Calculated properties

Task: estimate the PET-OMat-S (machine-learned potential) result for the S_Pb (q = 0) defect (site 1 of 6) in SnPb₆S₃Se₄ in P1 (relative to the pure elements, supercell of 28 atoms).
Answer: formation energy E_f 2.2 eV

Q: What does HSE06 hybrid DFT give for the V_Si (q = 0) defect in Al₃Zn₄La₂Si in P4̄m2 (relative to the pure elements, supercell of 40 atoms) (remark: doubtful: it includes the strain energy of another functional's geometry)?
A: The formation energy E_f is 1.0 eV.

Task: estimate the SG4 result for a neutral Te-on-Mo antisite (site 2 of 3) in TaMo3Se7Te in P3m1 (36-atom cell, from the pure elements) (remark: doubtful: it includes the strain energy of another functional's geometry).
Answer: formation energy E_f 4.2 eV

Task: estimate the r2SCAN+SOC result for the V_Ga (q = 0) defect in GaPdRhTi in I4̄m2 (relative to the pure elements, supercell of 32 atoms).
Answer: formation energy E_f 2.2 eV

Task: estimate the HSE06 hybrid DFT result for a neutral Te-on-Cd antisite (next to 2 Se and 2 Te) in Cd4ZnSeTe4 in I-4m2 (30-atom cell, from the pure elements).
Answer: formation energy E_f 3.1 eV

Q: What does WC give for the Ca_Ba (q = 0) defect (site 2 of 2) in ordered Ba₀.₇₅Ca₀.₂₅F₂ in I4/mmm (relative to the pure elements, supercell of 24 atoms)?
A: The formation energy E_f is 0.3 eV.

Q: What does r2SCAN meta-GGA give for a neutral F interstitial in InGaAlSb3 in P3m1 (36-atom cell, from the pure elements)?
A: The formation energy E_f is -3.3 eV.

Q: What does r2SCAN meta-GGA give for the Seᵢ (q = 0) defect in Ga₃In₄Te₆Se in P1̄ (relative to the pure elements, supercell of 28 atoms)?
A: The formation energy E_f is 1.4 eV.

Q: What does r2SCAN+rVV10 give for a neutral Pt vacancy in Fe3PtPdNi7 in Pmm2 (48-atom cell, from the pure elements) (remark: doubtful: it includes the strain energy of another functional's geometry)?
A: The formation energy E_f is 2.5 eV.

Task: estimate the r2SCAN+D3(BJ) result for a neutral Sr interstitial in SrPd2In in R-3m (32-atom cell, from the pure elements).
Answer: formation energy E_f 1.1 eV

Q: What does BEEF-vdW give for a neutral La-on-Al antisite in La2AlSi2 in P4/mbm (30-atom cell, from the pure elements) (remark: doubtful: it includes the strain energy of another functional's geometry)?
A: The formation energy E_f is 0.7 eV.

Task: estimate the HSE06 hybrid DFT result for a neutral Nb-on-Ta antisite (3-fold site) in TaNbC2 in P31m (36-atom cell, from the pure elements) (remark: doubtful: it includes the strain energy of another functional's geometry).
Answer: formation energy E_f -0.1 eV

Task: estimate the PET-OMat-S (machine-learned potential) result for the V_Mo (q = 0) defect in ordered NbW₀.₅Mo₀.₅ in P4/mmm (relative to the pure elements, supercell of 32 atoms).
Answer: formation energy E_f 3.0 eV

Q: What does DFT (PBEsol) give for the Bi_Sb (q = 0) defect in Sc₂SbBi in R3̄m (relative to the pure elements, supercell of 28 atoms)?
A: The formation energy E_f is 0.5 eV.

Task: estimate the PET-OMat-S (machine-learned potential) result for the Heᵢ (q = 0) defect in Ti₂HfN₄ in Cmcm (relative to the pure elements, supercell of 42 atoms).
Answer: formation energy E_f 3.2 eV

Q: What does DFT-LDA give for the V_Cu (q = 0) defect (13-fold site) in Sn₂Cu₅Sc in P4/mmm (relative to the pure elements, supercell of 32 atoms) (remark: doubtful: it includes the strain energy of another functional's geometry)?
A: The formation energy E_f is 0.1 eV.

Q: What does DFT (PBEsol) give for the V_Rh (q = 0) defect in NiRh₂MgC in P4/mmm (relative to the pure elements, supercell of 30 atoms)?
A: The formation energy E_f is 1.6 eV.

Task: estimate the TM result for the Seᵢ (q = 0) defect in Sn₅Se₄ in P2₁/c (Sn-rich limit, 36-atom supercell) (remark: doubtful: it includes the strain energy of another functional's geometry).
Answer: formation energy E_f 1.3 eV

Q: What does r2SCAN+SOC give for the V_Pd (q = 0) defect (site 2 of 3) in NiPd₃Si₄ in Pm (relative to the pure elements, supercell of 32 atoms) (remark: doubtful: it includes the strain energy of another functional's geometry)?
A: The formation energy E_f is 2.4 eV.

Task: estimate the PET-OMAD-S (machine-learned potential) result for the As_P (q = 0) defect in AlIn₂PAs₂ in I4̄m2 (relative to the pure elements, supercell of 30 atoms).
Answer: formation energy E_f 0.0 eV

Q: What does r2SCAN meta-GGA give for the Yᵢ (q = 0) defect in GaCu₂Y₂ in C2/m (relative to the pure elements, supercell of 35 atoms)?
A: The formation energy E_f is 3.0 eV.

Task: estimate the SCAN+rVV10 result for the V_S (q = 0) defect (site 6 of 8) in WNb₂TaS₈ in R3m (relative to the pure elements, supercell of 36 atoms) (remark: doubtful: it includes the strain energy of another functional's geometry).
Answer: formation energy E_f 2.5 eV

Q: What does r2SCAN+SOC give for a neutral Ru vacancy (7-fold site) in La8Ru3Pt2 in P-1 (26-atom cell, from the pure elements) (remark: doubtful: it includes the strain energy of another functional's geometry)?
A: The formation energy E_f is 0.7 eV.

Q: What does r2SCAN meta-GGA give for the Bᵢ (q = 0) defect in V₂ScB₆ in P6/mmm (relative to the pure elements, supercell of 27 atoms)?
A: The formation energy E_f is 3.7 eV.